According to r2SCAN meta-GGA, a neutral N interstitial (Nᵢ) in tetragonal ordered W₀.₅Mo₁.₅N (P4̄m2) (24-site supercell) has a N(E) within ~0.4 eV of EF of 0.508 states/eV per atom. According to r²SCAN+D3(BJ), a neutral missing Rh atom (VRh) (site 2 of 3) in tetragonal As₃InRh₄Sr₂ (P4̄m2) (30-site supercell) has a N(E) within ~0.4 eV of EF of 0.556 states/eV per atom. According to HISS, Ta incorporated on the Ti sublattice (TaTi) in cubic Mo₃Ti (Fm3̄m) (1 of 8 replaced) has a N(E) within ~0.4 eV of EF of 0.657 states/eV per atom. According to HISS, cubic InMnV₆ (Pm3̄) has a N(E) within ~0.4 eV of EF of 0.715 states/eV per atom. According to HSE12s, a neutral Pd-on-Au antisite (PdAu) (site 3 of 7) in orthorhombic Au₁₄InPd (Amm2) (32-site supercell) has a N(E) within ~0.4 eV of EF of 0.221 states/eV per atom. According to r²SCAN+D3(BJ), a neutral Ta interstitial (Taᵢ) in trigonal Hf₃Se₈Ta (P3̄m1) (36-site supercell) has a N(E) within ~0.4 eV of EF of 0.370 states/eV per atom. According to HSE06 hybrid DFT, orthorhombic Ga₄NiRuY₂ (Amm2) has a N(E) within ~0.4 eV of EF of 0.464 states/eV per atom. According to r²SCAN+SOC, Ga incorporated on the Ti sublattice (GaTi) in L21 AlCu₂Ti (1 of 8 replaced) has a N(E) within ~0.4 eV of EF of 0.387 states/eV per atom. According to HSE12s, a neutral missing O atom (VO) (next to 2 Al) in tetragonal AlCa₂O₄ (I4/mmm) (35-site supercell) has a N(E) within ~0.4 eV of EF of 0.443 states/eV per atom. According to HSEsol, a neutral missing N atom (VN) in monoclinic C₂Mo₃N₂Ti₅ (C2) (36-site supercell) has a N(E) within ~0.4 eV of EF of 0.450 states/eV per atom. At the r2SCAN meta-GGA level, Sb substituting for Ge (site 1 of 2) in HfCo4Ge6 (I-42m) (1 in 18) shows a N(E) within ~0.4 eV of EF of 0.508 states/eV per atom. At the SOGGA level, P incorporated on the N sublattice (PN) in NTi₂Zn MAX phase (1 of 8 replaced) shows a N(E) within ~0.4 eV of EF of 0.580 states/eV per atom.